Simulation summary

HISS run on an interstitial O2 molecule in amorphous In-Zn oxide (In:Zn = 5:1), at a site beside a void where it rests at charge 0 as a triplet O2 molecule, with O bonded to no metal, and O bonded to In at 2.46 Å (remark: a learned potential made the glass; not checked against measurements, and a related check on crystals missed; one site in one model) finished: (0/2−) thermodynamic transition level below the conduction band edge = 0.75 eV, (0/−) thermodynamic transition level below the conduction band edge = 1.13 eV, (−/2−) thermodynamic transition level below the conduction band edge = 0.36 eV